Calculated properties

Task: estimate the r2SCAN result for an In atom (bonded to 6 O; 3.75 Å from the defect) at an O vacancy holding one H (charge -1; as H on metal; the missing O was bonded to 3 In and 1 Ga; nearest metals In at 1.6 Å, In at 1.8 Å, In at 2.2 Å, Zn at 3.5 Å and Ga at 3.6 Å) in InGaZnO4 in the amorphous state (remark: not checked against measurements; a learned potential made the glass; metals trap two of the electrons, and in HSE06 such forms are almost never as stable as charge +1; without the cell's charged background, about 0.2 eV higher per unit of positive charge; with the core hole its sign may differ).
Answer: initial-state In 1s core-level shift (CLS) from the mean In binding energy in the defect-free film -0.06 eV and In 1s BE shift (initial state only, same atom, defective minus pristine) 0.04 eV

Task: estimate the r2SCAN result for an In atom (bonded to 4 O; to 5 O without the defect; 2.39 Å from the defect) at an O vacancy holding one H (charge +1; as H on metal; the missing O was bonded to 3 In; nearest metals In at 1.9 Å, In at 2.3 Å, In at 2.4 Å, In at 3.4 Å and In at 4.0 Å) in In2O3 in the amorphous state (remark: not checked against measurements; a learned potential made the glass; without the cell's charged background, about 0.2 eV higher per unit of positive charge; with the core hole its sign may differ).
Answer: initial-state In 1s core-level shift (CLS) from the mean In binding energy in the defect-free film 0.30 eV and In 1s BE shift (initial state only, same atom, defective minus pristine) 0.56 eV